First-principles data

Task: estimate the SevenNet-0 (machine-learned potential) result for HfTiN2O (space group I4mm).
Answer: ΔEf -2.08 eV per atom

Q: What does TPSS give for Ba2ScSbO6 (space group Fm-3m)?
A: The ΔEf is -2.80 eV per atom.

Task: estimate the DFT-HSE06 result for Na2CdSnS3Se (space group No. 8).
Answer: ΔEf -0.87 eV per atom

Q: What does DFT (LDA) give for Ga2AlPAs2 (space group Cm)?
A: The ΔEf is -0.42 eV per atom.

Task: estimate the MACE-MPA-0 (machine-learned potential) result for Ga4AlP3As2 (space group No. 44).
Answer: ΔEf -0.44 eV per atom

Q: What does DFT-HSE06 give for In2Al4P3Sb3 (space group No. 156) (remark: doubtful: it includes the strain energy of another functional's geometry)?
A: The ΔEf is -0.35 eV per atom.

Task: estimate the PET-MAD-S 1.6 (machine-learned potential) result for HfTaGaC (space group No. 164).
Answer: ΔEf -0.73 eV per atom

Q: What does PET-OMat-S (machine-learned potential) give for Cd2SiGeP2Bi2 (space group C2)?
A: The ΔEf is 0.09 eV per atom.

Task: estimate the DFT-r2SCAN result for La3LuO6 (space group No. 156).
Answer: ΔEf -3.67 eV per atom

Q: What does DFT-PBEsol give for CdAlAsTe (space group No. 160)?
A: The ΔEf is -0.31 eV per atom.

Q: What does DFT-PBEsol give for ScAgCuGa (space group No. 216)?
A: The ΔEf is -0.34 eV per atom.

Q: What does DFT-HSE06 give for ordered Cs2Te0.5Se0.5 (space group No. 123)?
A: The ΔEf is -1.16 eV per atom.